Calculated properties

At the PET-OMat-S (machine-learned potential) level, CsNaMg2P2 (space group P4mm) shows a formation enthalpy of -0.60 eV atom⁻¹.
At the PBEsol+D3(BJ) level, monoclinic AuLaO3 (space group P21/m, #11) (remark: doubtful: it includes the strain energy of another functional's geometry) shows a formation enthalpy of -1.93 eV atom⁻¹.
At the DFT-LDA level, tetragonal HfSc2Mg (space group P4/mmm, #123) shows a formation enthalpy of -0.04 eV atom⁻¹.
At the AM05 level, hexagonal ordered Hf0.5Ti0.5B2 (space group P6/mmm, #191) shows a formation enthalpy of -1.11 eV atom⁻¹.
According to r2SCAN meta-GGA, tetragonal CoAuSr2Si2 (space group P-4m2, #115) (remark: not the ground state) has a formation enthalpy of -0.39 eV atom⁻¹.
According to r2SCAN+SOC, Sn3GeSi (space group R3m) (remark: doubtful: it includes the strain energy of another functional's geometry) has a formation enthalpy of 0.09 eV atom⁻¹.
At the PBEsol+D3(BJ) level, trigonal SiAsH (space group P3m1, #156) shows a formation enthalpy of 0.05 eV atom⁻¹.
According to AM05, trigonal Ti2ScN3 (space group P-3m1, #164) has a formation enthalpy of -1.90 eV atom⁻¹.
At the r2SCAN meta-GGA level, trigonal Al2Ni (space group P-3m1, #164) shows a formation enthalpy of -0.31 eV atom⁻¹.
According to PET-OMAD-S (machine-learned potential), orthorhombic AlTiSi (space group Cmcm, #63) has a formation enthalpy of -0.56 eV atom⁻¹.
According to GGA-PBEsol, orthorhombic Al2ZrSi (space group Cmcm, #63) has a formation enthalpy of -0.47 eV atom⁻¹.
According to r2SCAN+D3(BJ)-ATM+SOC, triclinic LuRb3BrCl5 (space group P1, #1) has a formation enthalpy of -2.43 eV atom⁻¹.